Simulation summary

## thallium chromium fluoride (TlCrF4) in C2/c, monoclinic
r2SCAN+U results
largest spin moment within a sphere: 2.37 μB
mean spin splitting in the top 1 eV of filled states: 0.040 eV
mean spin splitting in the bottom 1 eV of empty states: 0.023 eV
best other order less best altermagnet: 0.0 meV per magnetic atom

## Gd2SCl4 in C2/c
r2SCAN meta-GGA results
largest spin moment within a sphere: 6.97 μB
best other order less best altermagnet: -0.4 meV per magnetic atom

## Pt2MnAl in I4/mmm
r2SCAN meta-GGA results
largest spin moment within a sphere: 4.02 μB

## lanthanum gallium germanide (La2GaGe) in P21/m, monoclinic
r2SCAN meta-GGA results
largest spin moment within a sphere: 0.18 μB

## lanthanum cobalt silicide (La3Co4Si4) in I-43m, cubic
r2SCAN meta-GGA results
largest spin moment within a sphere: 0.96 μB
best other order less best altermagnet: -61 meV per magnetic atom

## SnFeMgLaO6 in Pc, monoclinic
r2SCAN+U results
largest spin moment within a sphere: 3.98 μB
best other order less best altermagnet: -3.0 meV per magnetic atom

## EuPd2P2 in I4/mmm
r2SCAN meta-GGA results
largest spin moment within a sphere: 6.72 μB

## FeGeO in Amm2, orthorhombic
r2SCAN meta-GGA results
largest spin moment within a sphere: 3.15 μB
best other order less best altermagnet: -111 meV per magnetic atom

## Ce-Cu-Al compound CeCu4Al8 in I4/mmm, tetragonal
r2SCAN meta-GGA results
largest spin moment within a sphere: 0.90 μB

## CoCu2LaRa2O7 in Pmmm, orthorhombic
r2SCAN+U results
largest spin moment within a sphere: 1.70 μB

## MnGeAsO in P4/nmm, tetragonal
r2SCAN+rVV10 results
largest spin moment within a sphere: 3.08 μB

## sodium manganese gallium oxide (Na3MnGa3O8) in R-3m, rhombohedral
r2SCAN+U results
largest spin moment within a sphere: 2.69 μB

## cobalt iron chloride (Co2FeCl6) in Ibam, orthorhombic
r2SCAN+U+rVV10 results
largest spin moment within a sphere: 3.50 μB
best other order less best altermagnet: -6.9 meV per magnetic atom

## CmHCl2 in R3m, rhombohedral
r2SCAN+rVV10 results
largest spin moment within a sphere: 6.25 μB

## Fe5Si3 in I4/mcm
r2SCAN meta-GGA results
largest spin moment within a sphere: 2.26 μB
best other order less best altermagnet: -235 meV per magnetic atom
experiment: Fe5Si3 (Mn5Si3 type, P63/mcm): ordered moment = 1.05 μB (for Fe, one of two inequivalent Fe sites)

## CuCo2O4 in Cm
r2SCAN+U results
largest spin moment within a sphere: 2.44 μB

## Ru2O5 in C2/c
r2SCAN meta-GGA results
largest spin moment within a sphere: 0.96 μB
mean spin splitting in the top 1 eV of filled states: 0.087 eV
mean spin splitting in the bottom 1 eV of empty states: 0.10 eV
largest spin polarisation of a current: 32 %
best other order less best altermagnet: 1.4 meV per magnetic atom

## FeK2P2S6 in P21/c, monoclinic
r2SCAN meta-GGA results
largest spin moment within a sphere: 3.48 μB
best other order less best altermagnet: -6.9 meV per magnetic atom

## ordered Ba0.5Sr0.5CuO2 in Amm2, orthorhombic
r2SCAN+U results
largest spin moment within a sphere: 0.56 μB

## V3PtC in Pm-3m
r2SCAN meta-GGA results
largest spin moment within a sphere: 0.74 μB

## copper magnesium cobalt oxide (CuMg14CoO16) in Pmmm, orthorhombic
r2SCAN+U results
largest spin moment within a sphere: 2.55 μB

## CsUAs2O8 in P-3m1, trigonal
r2SCAN+U results
largest spin moment within a sphere: 0.89 μB

## MnTi5P6O24 in P1, triclinic
r2SCAN+U results
largest spin moment within a sphere: 4.13 μB

## Ta-Mn-Fe compound Ta2Mn3Fe in R-3m, rhombohedral
r2SCAN meta-GGA results
largest spin moment within a sphere: 2.29 μB

## K3MnS3 in P21/c
r2SCAN+rVV10 results
largest spin moment within a sphere: 3.35 μB
best other order less best altermagnet: -38 meV per magnetic atom

## VCr6Mn2 in C2/m
r2SCAN meta-GGA results
largest spin moment within a sphere: 3.05 μB

## Ti-Cu-Au compound Ti2CuAu2 in C2/m, monoclinic
r2SCAN meta-GGA results
largest spin moment within a sphere: 0.70 μB

## Ba2ZrWO6 in I4/mmm
r2SCAN+U results
largest spin moment within a sphere: 0.88 μB

## rubidium tungsten bromide (Rb2WBr6) in C2/m, monoclinic
r2SCAN+U+rVV10 results
largest spin moment within a sphere: 1.39 μB

## Fe2Si2O7 in P21/c, monoclinic
r2SCAN+U results
largest spin moment within a sphere: 3.81 μB
best other order less best altermagnet: -1.1 meV per magnetic atom

## K2Ag2PuSe4 in C2/m
r2SCAN+rVV10 results
largest spin moment within a sphere: 4.33 μB

## silver iron fluoride (Ag3FeF8) in P1, triclinic
r2SCAN+U results
largest spin moment within a sphere: 4.02 μB